{"formula": "tetragonal CuZnCr4S8", "sg": "I-4m2", "xc": "PBEsol+DMFT", "largest local d moment surviving at long times in the paramagnet [Bohr magnetons]": 3.040, "maximum short-time (τ = 0) d-shell moment [Bohr magnetons]": 3.280}
{"formula": "cubic Hf2FeCu", "sg": "Fm-3m", "case": "(1 1 0) face, 4.5 Å thin film", "xc": "PBEsol+DMFT", "largest local d moment surviving at long times in the paramagnet [Bohr magnetons]": 0.241, "maximum short-time (τ = 0) d-shell moment [Bohr magnetons]": 1.783, "quasiparticle mass renormalisation": 1.099}
{"formula": "Heusler FeCo2Ge", "case": "indium at the germanium position, on 1 of 8 sublattice sites", "xc": "PBEsol+DMFT", "largest local d moment surviving at long times in the paramagnet [Bohr magnetons]": 2.581, "maximum short-time (τ = 0) d-shell moment [Bohr magnetons]": 2.767}
{"formula": "monoclinic KCrC4H4O10", "sg": "C2/m", "xc": "PBEsol+DMFT", "largest local d moment surviving at long times in the paramagnet [Bohr magnetons]": 2.957, "maximum short-time (τ = 0) d-shell moment [Bohr magnetons]": 3.091}
{"formula": "tetragonal MnRh2Al3", "sg": "P4/mmm", "xc": "PBEsol+DMFT", "largest local d moment surviving at long times in the paramagnet [Bohr magnetons]": 1.911, "maximum short-time (τ = 0) d-shell moment [Bohr magnetons]": 2.541}
{"formula": "tetragonal FeZn", "sg": "P4/mmm", "case": "(1 1 0) face, 10.7 Å thin film", "xc": "PBEsol+DMFT", "largest local d moment surviving at long times in the paramagnet [Bohr magnetons]": 2.182, "maximum short-time (τ = 0) d-shell moment [Bohr magnetons]": 2.461}
{"formula": "shandite-type Co3Sn2Se2", "case": "neutral vacancy on the selenium sublattice, supercell of 28 atoms", "xc": "PBEsol+DMFT", "largest local d moment surviving at long times in the paramagnet [Bohr magnetons]": 0.912, "maximum short-time (τ = 0) d-shell moment [Bohr magnetons]": 1.602}
{"formula": "tetragonal Zr2Ni2Sb", "sg": "P4/mbm", "case": "(1 0 0) face, 10.2 Å thin film", "xc": "PBEsol+DMFT", "largest local d moment surviving at long times in the paramagnet [Bohr magnetons]": 0.065, "maximum short-time (τ = 0) d-shell moment [Bohr magnetons]": 1.030, "quasiparticle mass renormalisation": 1.110}
{"formula": "lacunar spinel Ti4GaS8", "case": "bromine at the sulfur position (3-fold site), 12.5% Br-doped", "xc": "PBEsol+DMFT", "largest local d moment surviving at long times in the paramagnet [Bohr magnetons]": 0.382, "maximum short-time (τ = 0) d-shell moment [Bohr magnetons]": 1.558}
{"formula": "Co2V2O7", "sg": "C2/m", "case": "(010) surface, 8.5 Å film", "xc": "PBEsol+DMFT", "largest local d moment surviving at long times in the paramagnet [Bohr magnetons]": 2.877, "maximum short-time (τ = 0) d-shell moment [Bohr magnetons]": 2.905}
{"formula": "cubic Mn2CoAl", "sg": "F-43m", "xc": "PBEsol+DMFT", "largest local d moment surviving at long times in the paramagnet [Bohr magnetons]": 3.161, "maximum short-time (τ = 0) d-shell moment [Bohr magnetons]": 3.416}
{"formula": "trigonal Ba3Fe2BiO9", "sg": "P-3m1", "case": "neutral bismuth on the iron site, supercell of 30 atoms", "xc": "PBEsol+DMFT", "largest local d moment surviving at long times in the paramagnet [Bohr magnetons]": 4.494, "maximum short-time (τ = 0) d-shell moment [Bohr magnetons]": 4.549}
{"formula": "monoclinic Mg2NiBr6", "sg": "C2/m", "case": "sulfur at the bromine position (next to 2 Mg and 1 Ni), on 1 of 18 sublattice sites", "xc": "PBEsol+DMFT", "largest local d moment surviving at long times in the paramagnet [Bohr magnetons]": 1.874, "maximum short-time (τ = 0) d-shell moment [Bohr magnetons]": 1.909}
{"formula": "CoPt", "case": "(001) thin film, about 7 Å thick, with rhodium in place of the outermost platinum", "xc": "PBEsol+DMFT", "largest local d moment surviving at long times in the paramagnet [Bohr magnetons]": 1.196, "maximum short-time (τ = 0) d-shell moment [Bohr magnetons]": 1.780, "quasiparticle mass renormalisation": 2.611}
{"formula": "tetragonal TaVMn2Ir2Al2", "sg": "P-4m2", "case": "neutral manganese on the vanadium site, supercell of 32 atoms", "xc": "PBEsol+DMFT", "largest local d moment surviving at long times in the paramagnet [Bohr magnetons]": 2.864, "maximum short-time (τ = 0) d-shell moment [Bohr magnetons]": 3.183}
{"formula": "VGaO2", "sg": "R-3m", "case": "(11-20) surface, 5.5 Å film", "xc": "PBEsol+DMFT", "largest local d moment surviving at long times in the paramagnet [Bohr magnetons]": 0.256, "maximum short-time (τ = 0) d-shell moment [Bohr magnetons]": 1.690, "quasiparticle mass renormalisation": 1.287}
{"formula": "tetragonal MnRu4FeGa2", "sg": "P4/mmm", "case": "silicon at the gallium position (site 1 of 2), on 1 of 8 sublattice sites", "xc": "PBEsol+DMFT", "largest local d moment surviving at long times in the paramagnet [Bohr magnetons]": 3.109, "maximum short-time (τ = 0) d-shell moment [Bohr magnetons]": 3.378}
{"formula": "orthorhombic In2SnMoO8", "sg": "Cmmm", "case": "neutral molybdenum on the indium site, supercell of 24 atoms", "xc": "PBEsol+DMFT", "largest local d moment surviving at long times in the paramagnet [Bohr magnetons]": 0.858, "maximum short-time (τ = 0) d-shell moment [Bohr magnetons]": 1.659}
{"formula": "orthorhombic Cr2Co2Ni3Pt", "sg": "Fmmm", "xc": "PBEsol+DMFT", "largest local d moment surviving at long times in the paramagnet [Bohr magnetons]": 2.069, "maximum short-time (τ = 0) d-shell moment [Bohr magnetons]": 2.824}
{"formula": "tetragonal Mn5Te4", "sg": "I4/m", "xc": "PBEsol+DMFT", "largest local d moment surviving at long times in the paramagnet [Bohr magnetons]": 2.258, "maximum short-time (τ = 0) d-shell moment [Bohr magnetons]": 2.854}
{"formula": "rhombohedral Co3TeO6", "sg": "R3", "case": "strontium at the cobalt position (site 3 of 3), on 1 of 12 sublattice sites", "xc": "PBEsol+DMFT", "remark": "not the ground state", "largest local d moment surviving at long times in the paramagnet [Bohr magnetons]": 2.870, "maximum short-time (τ = 0) d-shell moment [Bohr magnetons]": 2.898}
{"formula": "tetragonal LaFeIn5", "sg": "P4/mmm", "xc": "PBEsol+DMFT", "remark": "not the ground state", "largest local d moment surviving at long times in the paramagnet [Bohr magnetons]": 1.583, "maximum short-time (τ = 0) d-shell moment [Bohr magnetons]": 2.219}
{"formula": "Cr3Si-type Mo3Si", "case": "niobium at the silicon position, 12.5% Nb-doped", "xc": "PBEsol+DMFT", "largest local d moment surviving at long times in the paramagnet [Bohr magnetons]": 0.072, "maximum short-time (τ = 0) d-shell moment [Bohr magnetons]": 1.744}
{"formula": "L12 TiPd3", "sg": "Pm-3m", "xc": "PBEsol+DMFT", "largest local d moment surviving at long times in the paramagnet [Bohr magnetons]": 0.192, "maximum short-time (τ = 0) d-shell moment [Bohr magnetons]": 1.601, "quasiparticle mass renormalisation": 1.224}